DFT results

the reaction Ru(CH3)Cp(CO)2* → Ru(CH2)Cp(CO)2* + H* on Ru(0001) precovered with 10.1 H per nm² (1.59 nm² cell) was studied in rev-vdW-DF2 (remark: this method missed its lab check on clean surfaces' barriers; the search may have missed a lower arrangement of the layer), where its reaction barrier measured from the adsorbed reactant equals 0.51 eV, its ETS − E(gas-phase reactant) equals -2.00 eV and its change in transition-state energy from the clean surface, with both energies relative to the gas equals 0.52 eV.
Within rev-vdW-DF2, the reaction CH2C* → CHC* + H* on Rh(100) (remark: this method missed its lab check) is found to have a reaction barrier measured from the adsorbed reactant of 0.50 eV.
N2O* → NO* + N* on Cp-precovered Ir(111) (1.9 Cp/nm²) (1.61 nm² cell) was studied in RPBE//rev-vdW-DF2 (remark: the layer rearranges into a lower form than its reference; the layer has a lower arrangement that the search missed; the barrier may be too high, as the path starts above the reactants' lowest state; counts from the reactant's rearranged layer; the top may be too high, as its layer is in a higher form than the reactant's; the reactant is unbound in this method, so this means little), where its reaction barrier measured from the adsorbed reactant equals 0.42 eV.
Within r²SCAN+rVV10//rev-vdW-DF2, the dissociation of adsorbed CH3CH2I into adsorbed CH2CH2I and H on F-precovered Mo(110) (10.7 F atoms per nm²) (1.12 nm² cell) (remark: the same calculation in rev-vdW-DF2 missed its lab check on clean surfaces' barriers; the layer has a lower arrangement that the search missed; the barrier may be too high, as the path starts above the reactants' lowest state; the layer rearranges into a higher form than its reference, and a lower one may exist) is found to have a reaction barrier measured from the adsorbed reactant of 0.95 eV.